First-principles data

Compound; Symmetry; Case; Method; Remark; Work function [eV]; experimental value
MgCeSn2; I-42m; (100) surface, 8.2 Å film; GGA-PBEsol; -; 4.00; -
Y2Sc2CSn2; I4/mmm; (100) surface, 11.2 Å film; GGA-PBEsol; -; 3.49; -
(001) YZn2Ge2 surface; Cmcm, #63; t_film = 7.9 Å; r²SCAN; -; 4.02; -
AuPS2; -; neutral sulfur antisite on the phosphorus site (S_P) in a sheet, 32 atoms/cell; GGA-PBEsol; doubtful; 5.13; -
Fe5WSi4; -; film with its surfaces parallel to the (110) planes, ≈8-Å-thick layer with the outermost Fe substituted by Co, indices in the ordered crystal's lattice basis; HSE; -; 4.86; -
NiCu4Al5; P4/mmm; (101) surface, 11.6 Å film; HSE; -; 4.43; -
(110) Y2AgSe surface; Cmcm, #63; t_film = 7.8 Å; HSE; -; 2.90; -
Hf5MnFe4; P4/mmm; (110) surface, 8.8 Å film; HSE; -; 4.48; -
Zr2TiZn3; -; film with its surfaces parallel to the (101) planes, thickness ≈ 12 Å, indexed as {310} in the underlying cubic cell, Cu substituted for the outermost Zn; GGA-PBEsol; -; 4.06; -
(010) Ca2AgCu2 surface; C2/c, #15; t_film = 11.1 Å; r2SCAN+D3(BJ); -; 3.10; -
YB4; P4/mbm; (101) surface, 5.2 Å film; HSE12s; -; 3.98; YB4 (phase not stated): work function = 3.45 eV (1890 K, effective work function, approximate, thermionic emission)
(100) LuPb2 surface; I4/mmm, #139; t_film = 5.8 Å; r²SCAN; -; 3.14; -
ScAuSn; -; film with its surfaces parallel to the (10-10) planes, film thickness ~8 Å, plane indexed on the ordered lattice; HSE; -; 4.48; -
(100) Au4Cu5Zn surface; C2/m, #12; t_film = 13.4 Å; HSEsol; -; 4.72; -
(100) CuZn2Al surface; Pmmn, #59; t_film = 8.6 Å; r2SCAN+rVV10; -; 4.53; -
(010) Ba2In2Bi2P surface; C2/m, #12; t_film = 6.5 Å; HSE; -; 3.71; -
(100) La5NiTe2 surface; Pbam, #55; t_film = 8.1 Å; HSE; -; 2.73; -
(100) Cu3SbTe4 surface; I-42m, #121; t_film = 12.1 Å; r²SCAN; -; 5.03; -
(11-20) LaIrAl2 surface; R3m, #160; t_film = 8.7 Å; HSE; -; 3.75; -
(110) YbAu2 surface; I4/mmm, #139; t_film = 12.9 Å; SG4; -; 3.38; -
(110) CrFeSb4 surface; P2/m, #10; t_film = 5.5 Å; r²SCAN; -; 4.14; -
(110) Ti3FeIr2 surface; P4/mmm, #123; t_film = 8.2 Å; GGA-PBEsol; -; 4.43; -
(100) Zr2Ti3Ge4 surface; P21/c, #14; t_film = 13.0 Å; HISS; -; 4.87; -
(110) NbCr surface; Pm-3m, #221; t_film = 10.8 Å; DFT-LDA; -; 4.38; -
(110) Hf2ZrN surface; Pnna, #52; t_film = 9.4 Å; BEEF-vdW; -; 3.49; -
(001) Ag2Al surface; C2/c, #15; t_film = 6.9 Å; r2SCAN+SOC; -; 4.66; -
(001) Sn3Se4 surface; C2/m, #12; t_film = 18.6 Å; HSE; -; 5.12; -
(11-20) PtAuAg2 surface; R-3m, #166; t_film = 7.0 Å; optB88-vdW; -; 4.58; -
La3ZnIn2; P-3m1; (10-10) surface, 4.7 Å film; r2SCAN+D3(BJ)+SOC; -; 2.91; -
(010) Ti3S surface; Cmcm, #63; t_film = 9.2 Å; r²SCAN; -; 4.08; -
(11-20) CoCu surface; R-3m, #166; t_film = 5.0 Å; GGA-PBEsol; -; 4.48; -
(110) Hf5CN4 surface; I4/mmm, #139; t_film = 9.0 Å; GGA-PBEsol; -; 2.40; -